First-principles data

We ran PET-MAD-S 1.6 (machine-learned potential) on Ta2NbCN2 [Amm2] and found that its min. optical phonon freq. at Γ (imag. as negative) is 174.2 cm^-1.
When Ni2GeSi [Pmn2_1] is calculated with SevenNet-0 (machine-learned potential), the min. optical phonon freq. at Γ (imag. as negative) is 91.62 cm^-1.